When the band of the O-H stretch of hydrogen-bonded OH2 bonded to Mg (one mode per cell) at the reacting site before the step Mg-O-H* + HfCl4 → Mg-O-HfCl3* + HCl (earlier: MgCp2 binds at O-H and loses Cp as CpH, then H2O replaces the grafted group's Cp with OH, releasing CpH) on α-cristobalite SiO2(101) with 4.9 single silanols per nm² (1.6 nm² cell) is calculated with r²SCAN+rVV10 (remark: such values missed their lab check in r2SCAN+rVV10; other bonds also changed, which the equation doesn't show), the harmonic frequency is 3255 1/cm and the harmonic frequency ω of the deuterated analog (D for H) is 2368 1/cm.